First-principles data

## trigonal Ga2SiN3 [P-3m1, No. 164]
r2SCAN results
net magnetization: 0.00 Bohr magnetons per atom

## cubic Ti2Co3CuGa2 [Pn-3m, No. 224]
PBEsol results
net magnetization: 0.16 Bohr magnetons per atom

## trigonal HfTiMnNiSi2 [P31m, No. 157]
r²SCAN+rVV10 results
net magnetization: 0.30 Bohr magnetons per atom

## InGaO [P3m1]
r2SCAN results
net magnetization: 0.00 Bohr magnetons per atom